{"compound": "ordered Mg0.75Zn0.25O", "space_group": "#12", "system": "lithium-on-magnesium substitution (site 3 of 3), substituted fraction x = 1/12", "method": "TASK", "net magnetic moment of the simulation cell (spin only) [μ_B]": 0.997, "largest on-site spin moment [μ_B]": 0.186}
{"compound": "CaCuBN", "space_group": "#129", "system": "neutral boron vacancy, 32-atom host supercell", "method": "DFT-PBEsol", "density of states N(E) averaged over approximately E_F ± 0.4 eV [states/eV per atom]": 0.264}